When ω-Zr [No. 191] is calculated with DFT (r2SCAN), the elastic constant (C11) is 167 GPa, the elastic constant (C12) is 70.7 GPa, the elastic constant (C13) is 48.0 GPa, the elastic constant (C33) is 210 GPa and the elastic constant (C44) is 39.9 GPa.
We ran DFT (r2SCAN) on Ti5PdS10 [No. 2] and found that its elastic constant (C11) is 155 GPa, its elastic constant (C12) is 27.3 GPa, its elastic constant (C13) is 34.3 GPa, its elastic constant (C22) is 71.7 GPa, its elastic constant (C23) is 45.5 GPa and its elastic constant (C33) is 111 GPa.
When Cu2TeBr6 [No. 148] is calculated with r²SCAN+rVV10, the elastic constant (C11) is 43.1 GPa, the elastic constant (C12) is 17.7 GPa, the elastic constant (C13) is 9.3 GPa, the elastic constant (C33) is 25.8 GPa, the elastic constant (C44) is 6.1 GPa and the elastic constant (C14) is 0.5 GPa.
When YAsO3 [No. 11] is calculated with DFT (r2SCAN) (remark: elastically unstable), the elastic constant (C44) is -27.9 GPa, the elastic constant (C55) is 66.5 GPa, the elastic constant (C66) is 34.3 GPa, the elastic constant (C15) is 3.6 GPa, the elastic constant (C25) is 5.2 GPa and the elastic constant (C35) is 16.8 GPa.
We ran DFT (r2SCAN) on Ga3Zn4MgY2 [No. 115] and found that its elastic constant (C11) is 145 GPa, its elastic constant (C12) is 36.8 GPa, its elastic constant (C13) is 55.9 GPa, its elastic constant (C33) is 132 GPa, its elastic constant (C44) is 52.8 GPa and its elastic constant (C66) is 53.7 GPa.
When AlMn2Ag2S6 [No. 12] is calculated with DFT (r2SCAN), the elastic constant (C46) is -1.4 GPa.
When C26H28CdN4O8 [No. 2] is calculated with r²SCAN+rVV10, the elastic constant (C44) is 7.0 GPa, the elastic constant (C55) is 9.8 GPa, the elastic constant (C66) is 4.6 GPa, the elastic constant (C14) is -1.1 GPa, the elastic constant (C15) is 1.7 GPa and the elastic constant (C16) is -1.8 GPa.
When C5H10ClN3 [No. 14] is calculated with r²SCAN+rVV10, the elastic constant (C11) is 19.4 GPa, the elastic constant (C12) is 12.4 GPa, the elastic constant (C13) is 13.6 GPa, the elastic constant (C22) is 25.4 GPa, the elastic constant (C23) is 14.2 GPa and the elastic constant (C33) is 31.7 GPa.
When 2-MnP4 [No. 2] is calculated with DFT (r2SCAN), the elastic constant (C11) is 340 GPa, the elastic constant (C12) is 47.2 GPa, the elastic constant (C13) is 79.1 GPa, the elastic constant (C22) is 310 GPa, the elastic constant (C23) is 62.4 GPa and the elastic constant (C33) is 284 GPa.
When WMnPt6 [P4/mmm] is calculated with DFT (r2SCAN), the elastic constant (C11) is 349 GPa, the elastic constant (C12) is 203 GPa, the elastic constant (C13) is 206 GPa, the elastic constant (C33) is 343 GPa, the elastic constant (C44) is 131 GPa and the elastic constant (C66) is 136 GPa.
We ran DFT (r2SCAN) on Mg6RhPt5 [Cmmm] and found that its elastic constant (C11) is 222 GPa, its elastic constant (C12) is 69.0 GPa, its elastic constant (C13) is 126 GPa, its elastic constant (C22) is 222 GPa, its elastic constant (C23) is 126 GPa and its elastic constant (C33) is 128 GPa.
When FeErB4 [No. 55] is calculated with DFT (r2SCAN), the elastic constant (C44) is 176 GPa, the elastic constant (C55) is 180 GPa and the elastic constant (C66) is 236 GPa.
We ran r²SCAN+rVV10 on Bi2In6Ir [No. 38] and found that its elastic constant (C11) is 95.9 GPa, its elastic constant (C12) is 43.7 GPa, its elastic constant (C13) is 53.2 GPa, its elastic constant (C22) is 90.5 GPa, its elastic constant (C23) is 50.8 GPa and its elastic constant (C33) is 95.8 GPa.
We ran r²SCAN+rVV10 on ZrS2I2 [P-1] and found that its elastic constant (C44) is 8.4 GPa, its elastic constant (C55) is 3.2 GPa, its elastic constant (C66) is 17.6 GPa, its elastic constant (C14) is 0.3 GPa, its elastic constant (C15) is -0.4 GPa and its elastic constant (C16) is 0.4 GPa.
We ran DFT (r2SCAN) on NiAsP [No. 31] and found that its elastic constant (C11) is 219 GPa, its elastic constant (C12) is 134 GPa, its elastic constant (C13) is 53.3 GPa, its elastic constant (C22) is 196 GPa, its elastic constant (C23) is 66.2 GPa and its elastic constant (C33) is 321 GPa.
We ran DFT (r2SCAN) on ZnCo4 [No. 87] and found that its elastic constant (C11) is 258 GPa, its elastic constant (C12) is 128 GPa, its elastic constant (C13) is 170 GPa, its elastic constant (C33) is 233 GPa, its elastic constant (C44) is 132 GPa and its elastic constant (C66) is 99.5 GPa.
When C8H8Br2N2O3 [Cc] is calculated with r²SCAN+rVV10, the elastic constant (C44) is 6.9 GPa, the elastic constant (C55) is 6.2 GPa, the elastic constant (C66) is 6.8 GPa, the elastic constant (C15) is -2.7 GPa, the elastic constant (C25) is 1.8 GPa and the elastic constant (C35) is -1.0 GPa.
We ran DFT (r2SCAN) on AuRbH4 [No. 15] and found that its elastic constant (C44) is 7.6 GPa, its elastic constant (C55) is 6.7 GPa, its elastic constant (C66) is 6.7 GPa, its elastic constant (C15) is -2.2 GPa, its elastic constant (C25) is 2.0 GPa and its elastic constant (C35) is 0.2 GPa.
When CaPtInSn [Cmc21] is calculated with DFT (r2SCAN), the elastic constant (C44) is 45.0 GPa, the elastic constant (C55) is 65.5 GPa and the elastic constant (C66) is 33.8 GPa.
We ran DFT (r2SCAN) on Ba2Ir2As2N [P-1] and found that its elastic constant (C24) is 5.0 GPa, its elastic constant (C25) is 6.3 GPa, its elastic constant (C26) is -20.9 GPa, its elastic constant (C34) is 3.6 GPa, its elastic constant (C35) is 0.2 GPa and its elastic constant (C36) is 7.6 GPa.
When GeS [P212121] is calculated with DFT (r2SCAN) (remark: elastically unstable), the elastic constant (C11) is 66.1 GPa, the elastic constant (C12) is 4.3 GPa, the elastic constant (C13) is 0.9 GPa, the elastic constant (C22) is 52.1 GPa, the elastic constant (C23) is 9.6 GPa and the elastic constant (C33) is 47.4 GPa.
We ran DFT (r2SCAN) on Sc6AsP2S3 [No. 12] and found that its elastic constant (C11) is 216 GPa, its elastic constant (C12) is 39.0 GPa, its elastic constant (C13) is 41.3 GPa, its elastic constant (C22) is 189 GPa, its elastic constant (C23) is 73.5 GPa and its elastic constant (C33) is 183 GPa.
When C12H19NO3 [No. 1] is calculated with r²SCAN+rVV10, the elastic constant (C11) is 18.7 GPa, the elastic constant (C12) is 8.0 GPa, the elastic constant (C13) is 7.7 GPa, the elastic constant (C22) is 14.8 GPa, the elastic constant (C23) is 10.9 GPa and the elastic constant (C33) is 13.5 GPa.
We ran DFT (r2SCAN) on SrTeO4 [No. 60] and found that its elastic constant (C11) is 107 GPa, its elastic constant (C12) is 59.3 GPa, its elastic constant (C13) is 53.8 GPa, its elastic constant (C22) is 154 GPa, its elastic constant (C23) is 58.7 GPa and its elastic constant (C33) is 156 GPa.